{"compound": "InGaV2O8", "space_group": "C2/m", "method": "GGA-PBEsol", "transverse acoustic velocity vT in polycrystalline form [km s⁻¹]": 3.279, "elastic-constant Debye temperature TD [K]": 468.0}
{"compound": "Ba4Ag3AuSb4", "space_group": "C2", "method": "PET-MAD-S 1.6 (machine-learned potential)", "transverse acoustic velocity vT in polycrystalline form [km s⁻¹]": 1.953, "elastic-constant Debye temperature TD [K]": 203.7}
{"compound": "Mn2SnTe4", "space_group": "Cmmm", "method": "LDA", "remark": "not the ground state", "transverse acoustic velocity vT in polycrystalline form [km s⁻¹]": 1.999, "elastic-constant Debye temperature TD [K]": 224.8}
{"compound": "Co2Ni4Pt3", "space_group": "C2/m", "method": "PET-OMat-S (machine-learned potential)", "transverse acoustic velocity vT in polycrystalline form [km s⁻¹]": 2.693, "elastic-constant Debye temperature TD [K]": 383.4}
{"compound": "Ba3Pd3Zn3Ga2Si", "space_group": "Cm", "method": "PET-OMAD-S (machine-learned potential)", "transverse acoustic velocity vT in polycrystalline form [km s⁻¹]": 1.745, "elastic-constant Debye temperature TD [K]": 203.3}
{"compound": "LiLu2O3H", "space_group": "Immm", "method": "r²SCAN", "transverse acoustic velocity vT in polycrystalline form [km s⁻¹]": 3.413, "elastic-constant Debye temperature TD [K]": 526.5}
{"compound": "Sr4Po3S", "space_group": "Pm-3m", "method": "optB88-vdW", "transverse acoustic velocity vT in polycrystalline form [km s⁻¹]": 1.970, "elastic-constant Debye temperature TD [K]": 194.7}
{"compound": "Ca4BiTeSBr", "space_group": "I-4m2", "method": "BEEF-vdW", "transverse acoustic velocity vT in polycrystalline form [km s⁻¹]": 2.342, "elastic-constant Debye temperature TD [K]": 246.0}
{"compound": "MgHgZnS3", "space_group": "Cm", "method": "GGA-PBEsol", "transverse acoustic velocity vT in polycrystalline form [km s⁻¹]": 2.089, "elastic-constant Debye temperature TD [K]": 248.9}
{"compound": "In2Ga2Al3P7", "space_group": "R3m", "method": "GGA-PBEsol", "transverse acoustic velocity vT in polycrystalline form [km s⁻¹]": 3.415, "elastic-constant Debye temperature TD [K]": 405.7}
{"compound": "PbZn2HgSe2Te2", "space_group": "Cm", "method": "r²SCAN", "transverse acoustic velocity vT in polycrystalline form [km s⁻¹]": 1.318, "elastic-constant Debye temperature TD [K]": 141.7}
{"compound": "Ta2IrCo3", "space_group": "R-3m", "method": "GGA-PBEsol", "transverse acoustic velocity vT in polycrystalline form [km s⁻¹]": 2.924, "elastic-constant Debye temperature TD [K]": 412.0}
{"compound": "TaAl", "space_group": "Cmmm", "method": "GGA-PBEsol", "transverse acoustic velocity vT in polycrystalline form [km s⁻¹]": 2.572, "elastic-constant Debye temperature TD [K]": 337.6}
{"compound": "InGaAl2Sb4", "space_group": "I-4", "method": "HSE06", "transverse acoustic velocity vT in polycrystalline form [km s⁻¹]": 2.494, "elastic-constant Debye temperature TD [K]": 263.8}
{"compound": "ZrV3Ru4", "space_group": "P4/mmm", "method": "GGA-PBEsol", "transverse acoustic velocity vT in polycrystalline form [km s⁻¹]": 2.692, "elastic-constant Debye temperature TD [K]": 373.5}
{"compound": "Ca3In6Bi2Sb", "space_group": "C2/m", "method": "PET-OMat-S (machine-learned potential)", "transverse acoustic velocity vT in polycrystalline form [km s⁻¹]": 1.232, "elastic-constant Debye temperature TD [K]": 135.4}